reactant-side complex (HfCl₄ + Si(OCH₃)(OSiH₃)₃ → Hf(CH₃O)Cl₃ + SiCl(OSiH₃)₃, gas phase), singlet; second reactant: a molecular model of a methoxy group; surface modeled: silica
functional: ωB97M-V//ωB97X-D3(BJ)
remark: not checked against measurements
enthalpy at 298 K relative to the separated reactants: -104.1 kJ/mol

initial complex formed by ScCl₃ and Si₂H₆ en route to Sc(SiH₃)Cl₂ and SiH₃Cl via gas-phase silylation, multiplicity = 1
functional: PBE0-D3(BJ)//ωB97X-D3(BJ)
remark: not checked against measurements
enthalpy at 298 K relative to the separated reactants: -48.9 kJ/mol